Calculated properties

Within v2-sregTM, MgAl2Te4 in Ama2 (same cell size and shape as MgGa2Te4) is found to have a calculated smallest direct gap of 1.325 eV.
ScGeIO6 in P312 (on the lattice of ScPbIO6) was studied in WC, where its calculated smallest direct gap equals 1.928 eV.
Within DFT-PBEsol, Sc8Te3Se9 in C2 is found to have a calculated smallest direct gap of 0.202 eV.
Cs3NbO4 in Imm2 ((001) plane strained biaxially by -0.75%) was studied in vdW-DF, where its calculated smallest direct gap equals 3.417 eV.
Within DFT-HSE06, K2NiF4-type Ca2GeO4 in I4/mmm (+0.75% biaxial strain in the (100) plane) is found to have a calculated smallest direct gap of 5.506 eV, a median energy of the optical transitions of 11.56 eV, an energy relative to the unstrained cell of 1.161 meV/atom and a mean in-plane stress, positive in tension of 2.389 GPa.
Within DFT-HSE06, NaSr2Pb2B3N6 in Fmmm is found to have a calculated smallest direct gap of 1.727 eV and a hole mass (harmonic mean over directions) of 0.511 m_e.
Within rVV10, C3H6N2S in P2_1/c (at a pressure of 1 GPa) (remark: doubtful: the cells may differ in a second way, such as a distortion that only some of them made, so their differences needn't come from the stated change) is found to have a calculated smallest direct gap of 3.339 eV.
Within DFT-HSE06, Au2MoO4 in Fd-3m is found to have a calculated smallest direct gap of 1.976 eV and a hole mass (harmonic mean over directions) of 2.459 m_e.
Mg3BN3 (magnesium boron nitride) in P4/mmm was studied in DFT-HSE06, where its calculated smallest direct gap equals 1.565 eV and its median energy of the optical transitions equals 9.088 eV.
Pb2MgZnSe4 in Pm (on the lattice of Pb2CdZnSe4) was studied in B1WC, where its calculated smallest direct gap equals 2.592 eV.
Within SCAN, MgLaYO4 in Aem2 is found to have a calculated smallest direct gap of 4.347 eV.
HfPt2S2Se4 in P3m1 was studied in rMS-RPBEl, where its calculated smallest direct gap equals 1.084 eV.